{"compound": "NiSi", "space_group": "Pnma", "system": "free-standing 1.09 nm diameter [100] nanowire, 40 atoms per repeat, as Ni20Si20, 300 K, current along the wire", "method": "PBEsol on rescaled r²SCAN geometries", "remark": "not checked against measurements; partly reconstructed from the ideal cut", "ballistic conductance (Fermi level shifted by -0.2 eV) [G₀]": 3.57, "ballistic conductance (Fermi level shifted by -0.1 eV) [G₀]": 3.82, "ballistic conductance (Fermi level shifted by +0.1 eV) [G₀]": 3.77, "ballistic conductance (Fermi level shifted by +0.2 eV) [G₀]": 3.45}
{"compound": "the gas-phase dissociative ionization e⁻ + TiI2 → TiI + I⁺ + 2 e⁻", "method": "ωB97M-V//ωB97X-D3(BJ)", "remark": "not checked against measurements; includes a large, rough spin-orbit shift", "thermochemical threshold energy at 0 K [eV]": 13.84}
{"compound": "SiH3F on the Si-terminated (111) surface of NiSi2", "method": "optB88-vdW//rev-vdW-DF2", "remark": "the same calculation in rev-vdW-DF2 missed its lab check on binding energies", "harmonic free energy of adsorption at 10 Pa (200 °C) [eV]": 0.76, "harmonic free energy of adsorption at 10 Pa (300 °C) [eV]": 0.97, "harmonic free energy of adsorption at 10 Pa (400 °C) [eV]": 1.17}
{"compound": "otherwise clean Si(001)-2×1 in which one P atom sits in the nearest like top site that has no bond to the site", "system": "reaction SiH3* → SiH2* + H* (decomposition of an adsorbed fragment; the group's H moves to a surface Si atom that is three or more bonds from its site, and its Si atom bonds to a surface Si atom that is two bonds from its site) at the two atoms of one dimer (Si-SiH3 and Si-H), periodic surface cell, 2.36 nm²", "method": "rev-vdW-DF2//r²SCAN+rVV10", "remark": "r2SCAN+rVV10 missed its lab check on barriers; a bare dimer is flat rather than buckled in some state; its electronic state is in doubt", "activation barrier [eV]": 1.20, "reverse barrier [eV]": 1.54}
{"compound": "amorphous SiO2", "system": "reaction Si-O + HF → Si-F + H-O of one molecule with one Si-O bond, at one 1.65 Å bond picked for a low product, with the attacked Si bonded to 4 O, and the leaving O to 2 Si at an angle of 157° to the bond", "method": "r²SCAN on r²SCAN+rVV10 geometries", "remark": "the same calculation in r2SCAN+rVV10 missed its lab check on reaction energies; a learned potential made the glass", "reaction energy (from the free gas and the empty glass, negative if favourable) [eV]": -1.06}
{"compound": "tetragonal (P42/nmc) HfO2 with Al on 6.25% of the cation sites and compensating vacancies on 1.56% of the O sites, with the dopants filling adjacent cation planes in turn, normal to the polar phase's b axis", "system": "stress-free, Hf30Al2O63 cell", "method": "r²SCAN+rVV10", "remark": "this method missed its lab check", "energy relative to the polar Pca21 phase [meV per formula unit]": 15.8}
{"compound": "HfO2 (polar orthorhombic Pca2₁) doped with Dy on 12.5% of the cation sublattice and charge-balanced by vacancies on 3.12% of O sites", "system": "unstressed, one Hf28Dy4O62 SQS, uniform polarization inversion, SA-type oxygen displacement across the cation planes, Pbcm structure on the path", "method": "PBEsol", "remark": "not checked against measurements", "switching barrier [meV per formula unit]": 175.9, "energy of the reversed state relative to the start, with the dopants left in place [meV per formula unit]": 21.9, "spontaneous polarization (half the charge switched along c) [μC/cm²]": 69.5}
{"compound": "a-InGaZnO4 model prepared by cooling at 3 K/ps", "system": "O atom (bonded to 1 In, 1 Ga and 1 Zn; 3.23 Å from the defect) at interstitial H (charge -1; as H on metal; nearest metals In at 1.8 Å, Zn at 1.9 Å, Zn at 2.1 Å, Zn at 2.3 Å and In at 3.2 Å)", "method": "HSE06 on r²SCAN geometries", "remark": "such values missed their lab check; a learned potential made the glass; usually not the lowest form at this charge; includes a lasting rearrangement of the glass", "quadrupole coupling C_Q of ¹⁷O [MHz]": 3.41}
{"compound": "non-crystalline Ga-Zn oxide of metal composition Ga:Zn = 1:1", "system": "Zn atom (bonded to 5 O; 2.54 Å from the defect) at interstitial H (charge -1; as a hydroxyl; nearest metals Ga at 2.4 Å, Ga at 2.5 Å, Zn at 2.5 Å, Ga at 2.7 Å and Ga at 2.9 Å)", "method": "r2SCAN", "remark": "such values missed their lab check; a learned potential made the glass; metals trap two of the electrons, and in HSE06 such forms are almost never as stable as charge +1; includes a lasting rearrangement of the glass", "quadrupole coupling C_Q of ⁶⁷Zn [MHz]": -15.5, "field-gradient asymmetry η": 0.74}
{"compound": "N on O's site in amorphous Ga-Zn oxide (Ga:Zn = 1:2)", "system": "at an O site originally bonded to Zn at 1.90 Å, Zn at 1.92 Å, Zn at 1.95 Å, Zn at 2.04 Å, Fermi level at the conduction band minimum, against ½N2 and ½O2", "method": "DD-PBE0", "remark": "a learned potential made the glass; not checked against measurements, and a related check on crystals missed; a single hole may be bound too weakly; one site in one model", "formation energy (charge 0) [eV]": 4.86}
{"compound": "hydrogenated amorphous silicon nitride (SiN:H) with 20% H (modelled as Si44N62H26)", "system": "reaction Si-N + H2S → Si-SH + H-N of one molecule with one Si-N bond, at one 1.77 Å bond picked as typical, with the attacked Si bonded to 1 H and 3 N, and the leaving N to 3 Si at angles of 106° and 126° to the bond", "method": "rev-vdW-DF2 on r²SCAN+rVV10 geometries", "remark": "the same calculation in r2SCAN+rVV10 missed its lab check on reaction energies; the glass is a bond-switching model; other bonds change too", "reaction energy (from the free gas and the empty glass, negative if favourable) [eV]": 1.97}
{"compound": "diamond-cubic germanium", "space_group": "Fd-3m, cubic", "system": "Hf_Ge, uncharged, Hf shifted off its lattice site, akin to an interstitial next to a vacancy, 1E20 defects per cm³", "method": "HSE06 (partly with r²SCAN force constants) + T-matrix and Boltzmann transport", "remark": "the same calculation in r2SCAN missed its lab check; rough, as its electronic state depends on the k-points", "mean phonon-defect scattering rate from the mass change alone (0.5 THz) [ns⁻¹]": 0.024, "mean phonon-defect scattering rate from the mass change alone (1 THz) [ns⁻¹]": 0.53, "mean phonon-defect scattering rate from the mass change alone (1.5 THz) [ns⁻¹]": 6.4, "mean phonon-defect scattering rate from the mass change alone (2 THz) [ns⁻¹]": 55, "mean phonon-defect scattering rate from the mass change alone (3 THz) [ns⁻¹]": 21, "mean phonon-defect scattering rate from the mass change alone (4 THz) [ns⁻¹]": 8.8}